Calculated properties

r²SCAN+rVV10 predicts that C8H5ClO3 [P2_1/c, No. 14] has a m_h* (11° from c) of 6.0 m_0, a b-axis hole effective mass of 11 m_0 and an effective mass of holes at 11° to the bc-plane normal of 18 m_0.
r²SCAN+rVV10 predicts that C6H4CrErNO6 [P2_12_12_1, No. 19] has an a-axis hole mass m_h,a of 14 m_0, a b-axis hole effective mass of 14 m_0 and a m_h* along c of 16 m_0.
r²SCAN+U predicts that NiCo2Ti3(PO4)6 [R3] has a valence-band hole effective mass within the ab plane of 49 m_0.
r2SCAN meta-GGA gives Li2TiGeO5 [P4/nmm] a valence-band hole effective mass within the ab plane of 1.3 m_0 and a m_h* along c of 3.3 m_0.
r2SCAN meta-GGA predicts that Ba12Cl5F19 [P-62m] has a m_h* along c of 5.1 m_0.
r²SCAN+U+rVV10 gives K2VBr4F2 [I4/mmm] a valence-band hole effective mass within the ab plane of 0.76 m_0 and a m_h* along c of 8.9 m_0.
r2SCAN meta-GGA predicts that TlMg(SO4)2 [R-3] has a valence-band hole effective mass within the ab plane of 4.0 m_0 and a m_h* along c of 33 m_0.
r²SCAN+rVV10 gives TeCl [C2/m] a hole effective mass at 5° from the c* axis of 0.80 m_0, a b-axis hole effective mass of 3.0 m_0 and a hole mass 5° off the a-axis of 4.2 m_0.